Formula  Space group  Case  Functional  Remark  Specific surface energy [J/m2]
zinc-blende BP  F-43m  (110) surface, 16.1 Å film  PBE  -  1.97
Si2P2S  Cmc21  (0 1 0) face, 6.3 Å film  PBE  doubtful: it includes the strain energy of another functional's geometry  0.21
γ-CuI  F-43m  (110) surface, 18.9 Å film  r2SCAN  doubtful: it includes the strain energy of another functional's geometry  0.14
NbTaMo2  Fm-3m  (1 1 0) face, 9.0 Å film  PBEsol  -  2.87